Computed values

With r2SCAN meta-GGA, we obtain for the N(O)–Ta(Zr) center in monoclinic zirconium(IV) oxide [#14] (ground-state configuration in each charge state) (remark: the supercell may bias an open shell's anisotropy; not checked against measurements) a lowest diagonal component of the elastic dipole tensor in its principal axes, for charge state -1 and a Fermi level at the valence band edge (positive if it swells the crystal) of -5.0 eV, a middle eigenvalue of the elastic dipole tensor, charge state -1, E_F at the valence band maximum (positive for lattice expansion) of -1.9 eV and a highest principal component of the elastic dipole tensor, P_max (charge state -1, Fermi level at the valence band maximum, positive for expansion of the host) of 3.7 eV.

Calculations on Ga on Ge's site next to Si on Ge's site in rutile GeO2 [P42/mnm] (in its lowest form at each charge) with HSEsol (remark: the supercell may bias an open shell's anisotropy; not checked against measurements) yield an algebraically smallest eigenvalue of P_ij, the elastic dipole tensor, in the 0 charge state (positive if the crystal expands) of -3.0 eV, an intermediate principal elastic dipole component, charge 0 (sign convention: positive = expansive) of -2.4 eV and an elastic dipole tensor, max. principal value (q = 0, > 0 for expansion) of 0.4 eV.

Calculations on Zn(i) in sinoite (disilicon dinitride oxide) (minimum-energy geometry along the jump path) with DFT (PBEsol) (remark: not checked against measurements) yield a lowest diagonal component of the elastic dipole tensor in its principal axes, for charge state +2 and a Fermi level at the valence band edge (positive if it swells the crystal) of -15.0 eV, a middle eigenvalue of the elastic dipole tensor, charge state +2, E_F at the valence band maximum (positive for lattice expansion) of -14.2 eV and a highest principal component of the elastic dipole tensor, P_max (charge state +2, Fermi level at the valence band maximum, positive for expansion of the host) of -11.2 eV.

With DD-r²SCAN, we obtain for the Si(Ga)–Va(Ga) center in GaN (gallium mononitride) (ground-state configuration in each charge state) (remark: not checked against measurements) a lowest diagonal component of the elastic dipole tensor in its principal axes, for charge state -1 and a Fermi level at the valence band edge (positive if it swells the crystal) of -6.3 eV, a middle eigenvalue of the elastic dipole tensor, charge state -1, E_F at the valence band maximum (positive for lattice expansion) of -2.8 eV and a highest principal component of the elastic dipole tensor, P_max (charge state -1, Fermi level at the valence band maximum, positive for expansion of the host) of -1.5 eV.